Computed values

[DD-RSH-CAM] Mg3CdTe4 (magnesium cadmium telluride) (P-43m), substitutional molybdenum on the cadmium site (Mo_{Cd}), ordered alloy: nearest-neighbour distance dNN of Mo (neighbour: Te), charge +1 = 2.71 Å, off-center displacement of Mo (charge state +1) = 0.15 Å, nearest-neighbour distance dNN of Mo (neighbour: Te), charge 0 = 2.80 Å, off-center displacement of Mo (charge state 0) = 0.11 Å